First-principles data

[DFT-r2SCAN] wurtzite Zn0.67Mg0.33O with Sr on 4.17% of the cation sites, stress-free, one quasi-random Zn30Mg16Sr2O48 cell (remark: the same calculation in r2SCAN+rVV10 missed its lab check): optical dielectric constant normal to the c-axis = 3.62, high-frequency dielectric constant parallel to the c axis = 3.68
[DFT-r2SCAN] m-HfO2, nearest-neighbor C_O–Li_i pair, in its lowest form at each charge (remark: not checked against measurements): (-1/0) thermodynamic transition level above the valence band edge = 2.13 eV, pressure dependence of the (0/-1) level above EV, d(ET − EV)/dP = 18 meV/GPa, d(EC − ET)/dp, 0/-1 level = -12 meV/GPa
[r²SCAN-D4//ωB97X-D3(BJ)] the gas-phase dissociation SnCl2(CO) → SnCl(CO) + Cl (remark: not checked against measurements): BDE(0 K) = 3.70 eV
[DFT (LDA)] HfO2:Ca (Pca2₁, 3.12% cation-site substitution, 1.56% of O sites vacant for charge balance), (111) film at -1% biaxial strain, one quasi-random Hf31CaO63 cell (remark: not checked against measurements): computed energy gap (counting any defect levels) = 3.61 eV